DFT results

Compound & Case & Theory & Remark & Reactive adsorption energy from the gas (negative if exothermic) [eV] \\
\hline
CF2 adsorbed on low-cristobalite SiO2(101) with a surface Si–CH3 density of 4.9 nm⁻² & coverage 0.61 per nm², reacted: CHF2 (with H from the surface, on C) & RPBE-D3//r2SCAN+rVV10 & not checked against measurements; other products may be lower & -2.53 \\
RuO4 adsorbed on a free monolayer of MoS2, with one top S in 16 missing & coverage 0.72 per nm², reacted: split into RuO3 (unbound) and O (on Mo), 1 Ru-O bond opened & r2SCAN+rVV10 & not checked against measurements; other products may be lower & -2.81 \\
SiCl4 adsorbed on GaN(0001), with H on three in four of the top Ga atoms & coverage 0.95 per nm², reacted: split into SiH2Cl2 (with H2 from the surface, on Ga) and 2 × Cl (on Ga), 2 Si-Cl bonds opened & rev-vdW-DF2//r2SCAN+rVV10 & not checked against measurements; the slab has an unscreened polarization field; other products may be lower & -1.32 \\
XeF2/a-InGaZnO4, clean amorphous surface & coverage 0.86 per nm², reacted: split into Xe (on Zn) and 2 × F (on Ga), 2 Xe-F bonds opened & HSE06-D3//r2SCAN+rVV10 & not checked against measurements; one small patch, and a learned potential made the glass; other products may be lower & -2.99 \\
XeF2 on the bare AlN(10-10) surface & coverage 1.08 per nm², reacted: split into Xe (on Al) and 2 × F (on Al), 2 Xe-F bonds opened & ωB97M-V//r2SCAN+rVV10 & not checked against measurements & -7.07 \\
dimethylaluminium chloride adsorbed on adsorbate-free Rh(111) & coverage 1.01 per nm², reacted: split into AlCH3Cl (on Rh) and CH3 (on Rh), 1 Al-C bond opened & rev-vdW-DF2 & the same calculation in r2SCAN+rVV10 missed its lab check; counts from the monomer, though the vapour can be largely dimers; other products may be lower & -2.17 \\
SiH3(NEt2) adsorbed on bare Si(100), with buckled dimers (p(2×2)) & coverage 0.85 per nm², reacted: split into SiH3 (on Si) and C4H10N (on Si), 1 Si-N bond opened & HSE06-D3//r2SCAN+rVV10 & the same calculation in r2SCAN+rVV10 missed its lab check; other products may be lower & -2.80 \\
Mo(C6H6)2 on θ = 0.25 ML O (hcp hollows, 2×2) on Ru(0001) & coverage 0.99 per nm², reacted: split into MoC6H6 (on O and Ru) and C6H6 (unbound), 6 Mo-C bonds opened & rev-vdW-DF2 & not checked against measurements; other products may be lower & -2.55 \\